| crystal | case | functional | remark | BDE at 0 K [eV] |
|---|---|---|---|---|
| TiF<sub>3</sub>(C<sub>2</sub>H<sub>4</sub>) + F channel of gas-phase TiF<sub>4</sub>(C<sub>2</sub>H<sub>4</sub>) dissociation | - | B2GP-PLYP-D3(BJ)//ωB97X-D3(BJ) | not checked against measurements | 5.37 |
| gas-phase dissociation EtSH → C2H5 + SH | parent molecule: ethanethiol | ωB97M-V//ωB97X-D3(BJ) | not checked against measurements | 3.13 |
| TaF<sub>2</sub>(NH<sub>2</sub>) + F channel of gas-phase TaF<sub>3</sub>(NH<sub>2</sub>) dissociation | - | PBE0-D3(BJ)//ωB97X-D3(BJ) | not checked against measurements | 5.79 |
| ClO<sub>2</sub> + O channel of gas-phase ClO<sub>3</sub> dissociation | - | CCSD(T)//ωB97X-D3(BJ) | not checked against measurements | 1.50 |
| gas-phase dissociation SnMe3(OMe) → SnMe3 + OCH3 | - | B2GP-PLYP-D3(BJ)//ωB97X-D3(BJ) | not checked against measurements | 3.53 |
| gas-phase dissociation Si(NMe2)(OEt) → Si(NMe2) + OEt | - | ωB97M-V//ωB97X-D3(BJ) | not checked against measurements; a structure keeps a stray imaginary mode | 4.59 |
| FeCl + Cl channel of gas-phase FeCl<sub>2</sub> dissociation | - | r²SCAN-D4//ωB97X-D3(BJ) | not checked against measurements; a ground state's spin is unsure | 4.74 |
| the gas-phase dissociation InMe2(OCH2CF3) → InMe(OCH2CF3) + CH3 | - | B2GP-PLYP-D3(BJ)//ωB97X-D3(BJ) | not checked against measurements | 2.61 |
| Co(CO)<sub>3</sub> + F channel of gas-phase CoF(CO)<sub>3</sub> dissociation | - | PBE0-D3(BJ)//ωB97X-D3(BJ) | not checked against measurements; a ground state's spin is unsure | 4.11 |
| gas-phase dissociation Ge(OH)(dmamp) → Ge(dmamp) + OH | dmamp: 1-dimethylamino-2-methyl-2-propoxo | B2GP-PLYP-D3(BJ)//ωB97X-D3(BJ) | not checked against measurements | 4.45 |
| gas-phase dissociation TaCl(NMe2) → Ta(NMe2) + Cl | - | B2GP-PLYP-D3(BJ)//ωB97X-D3(BJ) | not checked against measurements; a ground state's spin is unsure; spin-contaminated | 5.05 |
| IrH + O channel of gas-phase Ir(O)H dissociation | - | PBE0-D3(BJ)//ωB97X-D3(BJ) | not checked against measurements | 4.61 |
| gas-phase dissociation AlH2(NMe2) → AlH2 + NMe2 | - | B2GP-PLYP-D3(BJ)//ωB97X-D3(BJ) | not checked against measurements | 4.08 |
| gas-phase dissociation Zn(Me-amd) → Zn + Me-amd | Me-amd: N,N'-dimethylacetamidinato | PBE0-D3(BJ)//ωB97X-D3(BJ) | not checked against measurements | 1.16 |
| gas-phase dissociation Al(C5Me5)Me2 → Al(C5Me5)Me + CH3 | - | ωB97M-V//ωB97X-D3(BJ) | not checked against measurements | 3.39 |
| the gas-phase dissociation TeCl → Te + Cl | - | r²SCAN-D4//ωB97X-D3(BJ) | not checked against measurements | 2.73 |